A neutral C interstitial in TiAl2 (I41/amd) (24-atom cell, Al-rich) was studied in SCAN (remark: doubtful: it includes the strain energy of another functional's geometry), where its ΔEf equals 0.01 eV.

Neutral Li(i) in MgO (R-3m, No. 166) (in-plane strain: -2.4% biaxial, plane: (111), cell size: 32 atoms, μ_Mg at the Mg-rich limit) was studied in PBE+D3 (remark: doubtful: it includes the strain energy of another functional's geometry), where its ΔEf equals 5.33 eV.

Neutral V(Pd) in PdAu (R-3m, No. 166) (Au-rich limit, 32-atom supercell) was studied in PET-OMAD-S (machine-learned potential), where its ΔEf equals 1.23 eV.

Within PET-MAD-S 1.6 (machine-learned potential), a neutral Al vacancy (6-fold site) in Al3S4 (Fd-3m) (56-atom cell, Al-rich) is found to have a ΔEf of -3.11 eV.